Computed values

## KPdCrF₆ (space group F4̄3m, cubic)
HSE06 results
calculated least direct gap: 4.17 eV
density: 3.82 g/cm³

## V3Se7 (space group C2/m)
PBE results
volume: 23 Å³ per atom

## ScNi4P2 (space group P42/mnm)
r2SCAN results
calculated band gap: 0.0 eV

## FeGeOsO₆ (space group P312, trigonal)
r2SCAN with spin-orbit coupling in second variation results
orbital moment of the most magnetic atom in r2SCAN: 0.025 μB

## ordered Rb₀.₅Li₀.₅MnAs (space group P4/nmm, tetragonal)
r2SCAN+rVV10 results
density: 4.45 g/cm³
cohesive energy: 3.25 eV/atom

## LaVO₃ (space group Pnma, orthorhombic)
r2SCAN+U results
density: 6.50 g/cm³

## Mg₂P₂O₇·2H₂O (space group Imm2, orthorhombic)
HSE06 results
calculated least direct gap: 7.56 eV

## BaPbAu₂Se₄ (space group I222, orthorhombic)
r2SCAN+rVV10 results
bulk modulus: 30 GPa